Relaxed structures from a DFT study of the aqueous cleavage of the Si-O bond of SiF2-O in the ring SiF2O(SiH2O)4 (a cluster model of SiO2) by H3PO4; 3 further explicit waters

They can include metastable forms and fragments. Learned potentials proposed many of the starting structures.

The products' complex (2 F, 17 H, 12 O, 1 P and 5 Si atoms, singlet), relaxed in B3LYP-D4 in a continuum of water:
37
pbc="F F F"
F 2.784 -1.262 -0.63
Si 1.394 -0.965 -1.328
F 1.797 -0.613 -2.839
O 0.443 -2.239 -1.327
Si -1.041 -2.86 -1.73
O -2.008 -1.636 -2.194
Si -2.586 -0.102 -2.12
O -2.787 0.345 -0.56
Si -2.805 -0.155 1
O -1.479 -1.062 1.281
Si -0.425 -1.887 2.227
O 1.117 -1.665 1.737
O 0.478 2.724 -1.462
P 0.849 1.849 -0.231
O 2.214 2.031 0.321
O -0.322 2.114 0.745
O 0.664 0.337 -0.722
O 0.137 1.805 3.222
O 2.447 0.52 2.575
O 1.769 2.269 -3.638
H -1.581 -3.535 -0.54
H -0.85 -3.776 -2.867
H -3.893 -0.084 -2.802
H -1.619 0.81 -2.756
H -2.824 1.034 1.87
H -4.006 -0.992 1.213
H -0.71 -3.328 2.081
H -0.6 -1.427 3.626
H 1.014 2.56 -2.32
H 2.639 2.7 -3.653
H -0.154 1.965 1.756
H 0.988 1.303 3.216
H -0.505 1.24 3.68
H 2.553 1.086 1.771
H 3.317 0.463 2.999
H 1.959 1.316 -3.658
H 1.631 -0.877 2.055
